DFT results

compound  symmetry  theory  result
As2Se3  P-1  r2SCAN+rVV10 shifted to the HSE06 gap  RI at 589 nm (37° from the c axis) 3.11; index of refraction at 27° to the b-axis for a wavelength of 589 nm 3.25; RI at 589 nm (vibration direction 25° from a) 3.33
ReP2O7  P21  r2SCAN shifted to the HSE06 gap  refractive index n for 589 nm light polarised almost normal to the a–b plane 1.73; refractive index along the b axis at 589 nm 1.77; RI at 589 nm (vibration direction 9° from a) 1.79
InSiTe3  P-31m  r2SCAN+rVV10 shifted to the HSE06 gap  ordinary refractive index at 589 nm 4.22; refractive index at 589 nm for light polarized along c 3.11
Fr2UO2S2  C2/m  r2SCAN+rVV10 shifted to the HSE06 gap  RI at 589 nm (vibration direction 18° from a) 2.01; RI at 589 nm (11° from the c axis) 2.15; refractive index along the b axis at 589 nm 2.45